DFT results

* orthorhombic BiCr₂SbO₈ (space group Cmmm, #65): r²SCAN+U Cr NQCC (absolute value) 6.74 MHz, Cr NQR frequency ν_NQR (highest line) 3.37 MHz, Vzz at the Sb nucleus -7.20 ×10²¹ V/m², quadrupole asymmetry parameter for antimony 0.94, Sb NQCC (absolute value) 94.5 MHz, Sb NQR frequency ν_NQR (highest line) 25.2 MHz
* C11H11BrO2S (space group Cc): r²SCAN+rVV10 Br NQCC (absolute value) 550 MHz, Br NQR frequency ν_NQR (highest line) 275 MHz
* CsNaBr2 (space group P4/nmm): r²SCAN+rVV10 Na NQCC (absolute value) 0.079 MHz, Na NQR frequency ν_NQR (highest line) 0.039 MHz
* Na2LiSb (space group P63/mmc): r²SCAN+rVV10 Li NQCC (absolute value) 0.230 MHz, Li NQR frequency ν_NQR (highest line) 0.115 MHz, Vzz at the Sb nucleus 7.07 ×10²¹ V/m², quadrupole asymmetry parameter for antimony 0.00, Sb NQCC (absolute value) 92.8 MHz, Sb NQR frequency ν_NQR (highest line) 27.8 MHz
* tetragonal Zr₂FePdCu₂In₂ (space group P-4m2, #115): r2SCAN In NQCC (absolute value) 34.2 MHz, In NQR frequency ν_NQR (highest line) 5.62 MHz
* orthorhombic Li₅NIBr (space group Imm2, #44): r2SCAN I NQCC (absolute value) 96.7 MHz, I NQR frequency ν_NQR (highest line) 28.9 MHz, Vzz at the Br nucleus -1.79 ×10²¹ V/m², quadrupole asymmetry parameter for bromine 0.46, Br NQCC (absolute value) 13.4 MHz, Br NQR frequency ν_NQR (highest line) 6.91 MHz
* monoclinic ordered MgGa₀.₅Al₀.₅ (space group C2/m, #12): r2SCAN Al NQCC (absolute value) 1.64 MHz, Al NQR frequency ν_NQR (highest line) 0.490 MHz
* tetragonal TaV₂Ga (space group P4/mmm, #123): r2SCAN V NQCC (absolute value) 3.75 MHz, V NQR frequency ν_NQR (highest line) 0.803 MHz, Vzz at the Ga nucleus -4.61 ×10²¹ V/m², quadrupole asymmetry parameter for gallium 0.00, Ga NQCC (absolute value) 19.1 MHz, Ga NQR frequency ν_NQR (highest line) 9.53 MHz
* monoclinic Cs₂IrO₂F₄ (space group C2/m, #12): r2SCAN O NQCC (absolute value) 5.95 MHz, O NQR frequency ν_NQR (highest line) 1.74 MHz, Vzz at the F nucleus 19.2 ×10²¹ V/m², quadrupole asymmetry parameter for fluorine 0.08
* monoclinic BaVO₂(AsO₄) (space group P2₁/c, #14): r2SCAN V NQCC (absolute value) 8.29 MHz, V NQR frequency ν_NQR (highest line) 1.76 MHz, Vzz at the As nucleus -7.40 ×10²¹ V/m², quadrupole asymmetry parameter for arsenic 0.76, As NQCC (absolute value) 55.6 MHz, As NQR frequency ν_NQR (highest line) 30.4 MHz
* HfNbGa2 (space group Amm2): r2SCAN Nb NQCC (absolute value) 17.6 MHz, Nb NQR frequency ν_NQR (highest line) 2.81 MHz
* monoclinic ScZrAu₂ (space group Pm, #6): r2SCAN Zr NQCC (absolute value) 5.48 MHz, Zr NQR frequency ν_NQR (highest line) 1.51 MHz
* Sr3Al3NbSi2O14 (space group P321): r2SCAN Al NQCC (absolute value) 7.83 MHz, Al NQR frequency ν_NQR (highest line) 2.35 MHz, Vzz at the Nb nucleus -4.79 ×10²¹ V/m², quadrupole asymmetry parameter for niobium 0.00, Nb NQCC (absolute value) 37.1 MHz, Nb NQR frequency ν_NQR (highest line) 6.18 MHz
* trigonal LaHf₂N₃ (space group P-3m1, #164): r2SCAN Hf NQCC (absolute value) 643 MHz, Hf NQR frequency ν_NQR (highest line) 138 MHz
* 2H-barium nickelate (space group P6₃/mmc, #194): r²SCAN+U Ni NQCC (absolute value) 5.83 MHz, Ni NQR frequency ν_NQR (highest line) 2.92 MHz, Vzz at the O nucleus -13.4 ×10²¹ V/m², quadrupole asymmetry parameter for oxygen 0.06, O NQCC (absolute value) 8.30 MHz, O NQR frequency ν_NQR (highest line) 2.49 MHz
* rhombohedral TlAgGa₂Cl₈ (space group R-3, #148): r²SCAN+rVV10 Ga NQCC (absolute value) 1.31 MHz, Ga NQR frequency ν_NQR (highest line) 0.654 MHz
* cubic Ce₃GaBr₃ (space group Pm-3m, #221): r²SCAN+rVV10 Br NQCC (absolute value) 48.8 MHz, Br NQR frequency ν_NQR (highest line) 24.5 MHz
* orthorhombic ScAlSn (space group Cmcm, #63): r2SCAN Al NQCC (absolute value) 6.46 MHz, Al NQR frequency ν_NQR (highest line) 1.74 MHz, Vzz at the Sn nucleus -8.95 ×10²¹ V/m², quadrupole asymmetry parameter for tin 0.84
* RuPd4 (space group I4/m): r2SCAN Pd NQCC (absolute value) 44.2 MHz, Pd NQR frequency ν_NQR (highest line) 12.2 MHz
* LaPd (space group Pnma): r2SCAN Pd NQCC (absolute value) 97.9 MHz, Pd NQR frequency ν_NQR (highest line) 28.0 MHz
* tetragonal Ni₂IrGe (space group P4/mmm, #123): r2SCAN Ge NQCC (absolute value) 24.8 MHz, Ge NQR frequency ν_NQR (highest line) 4.13 MHz
* monoclinic Sc₄CoZn (space group C2/c, #15): r2SCAN Zn NQCC (absolute value) 10.1 MHz, Zn NQR frequency ν_NQR (highest line) 2.92 MHz
* orthorhombic Cs₂ZnTiSe₄ (space group Fddd, #70): r²SCAN+rVV10 Zn NQCC (absolute value) 6.63 MHz, Zn NQR frequency ν_NQR (highest line) 1.99 MHz, Vzz at the Ti nucleus -0.51 ×10²¹ V/m², quadrupole asymmetry parameter for titanium 0.14, Ti NQCC (absolute value) 3.06 MHz, Ti NQR frequency ν_NQR (highest line) 0.656 MHz
* tetragonal Sr₂PdZn₄Si₃ (space group P-4m2, #115): r2SCAN Pd NQCC (absolute value) 133 MHz, Pd NQR frequency ν_NQR (highest line) 39.9 MHz